Computed values

DFT-PBEsol predicts that CaYS2 (space group P4/mmm) has a C13 of 21.53 GPa, a C33 of 202.8 GPa, a C44 of 38.14 GPa, a Drude plasma energy ħω_p averaged over directions of 5.060 eV, an intraband plasma energy for polarisation parallel to the basal plane of 5.147 eV and a Drude plasma energy ħω_p along the c axis of 4.881 eV.